First-principles data

Compound	Space group	System	Theory	Remark	Result
MgCaSb₂	No. 59	(100) facet, thickness t = 8.7 Å	PBEsol	-	ionisation energy 3.76 eV
Ti3Bi	I4/mcm	(101) surface, 11.8 Å film	BEEF-vdW	doubtful: it includes the strain energy of another functional's geometry	surface energy σ 1.29 J/m2
Ga₂Ag₂SeTe₃	No. 5	-	DD-r2SCANH	-	calculated maximum gap around the Fermi energy 1.276 eV; calculated energy gap between occupied and unoccupied states 1.276 eV
Pd₂PuSi₂	No. 69	-	PBEsol	-	a 5.689 Å; unit-cell edge length b 5.693 Å; length of lattice vector c 10.24 Å